When V2Cu [Fmmm] (+0.8% biaxial strain in the (001) plane) is calculated with r²SCAN, the volume is 12.8 Å³/atom.
When Co4Rh [I4/m] is calculated with vdW-DF2, the volume is 12.6 Å³/atom.
We ran PET-OMAD-S (machine-learned potential) on ordered LiSn1.5Ge0.5Te3 [C2/m] and found that its volume is 26.8 Å³/atom.
We ran r²SCAN on KMg4As3 [P4/mmm] and found that its volume is 25.4 Å³/atom.
We ran MACE-MPA-0 (machine-learned potential) on Ta2W6NbCr [Amm2] and found that its volume is 16.3 Å³/atom.
We ran r²SCAN on TiTaCo6 [Fm-3m] and found that its volume is 11.4 Å³/atom.
We ran PET-OMAD-S (machine-learned potential) on CsRbNaAs [P63mc] and found that its volume is 37.0 Å³/atom.
We ran vdW-DF-cx on Hf4MoIr3 [I4/mmm] and found that its volume is 17.2 Å³/atom.
When Y2Co4In3 [P-3m1] is calculated with PET-OMat-S (machine-learned potential), the volume is 17.8 Å³/atom.
When Y3RuSn3Ge2 [P-62m] (-0.75% uniaxial strain parallel to [1-100]) is calculated with PET-OMat-S (machine-learned potential), the volume is 22.7 Å³/atom.
We ran DFT-LDA on C15 UAl2 (remark: doubtful) and found that its volume is 17.7 Å³/atom.
When AcLaTl2Te3Se [C2/m] (ordered Cm structure with 42% unlike-atom pairs) is calculated with r²SCAN, the volume is 38.2 Å³/atom.